vdW-DF2 predicts that Sr$_{4}$CrFeO$_{6}$ (strontium chromium iron oxide) [C2/m, no. 12] (+0.8% uniaxial strain along [001]) (remark: doubtful) has an atomic volume of 16 Å³ per atom. PET-MAD-S 1.6 (machine-learned potential) gives HfZr4N5 [I4/mmm] an atomic volume of 12 Å³ per atom. MACE-MPA-0 (machine-learned potential) gives BaNb$_{6}$O$_{16}$ (barium niobium oxide) [Amm2, no. 38] an atomic volume of 14 Å³ per atom. PBEsol gives Zr6CuSn [Pm-3] (+1% uniaxial strain along [111]) an atomic volume of 20 Å³ per atom.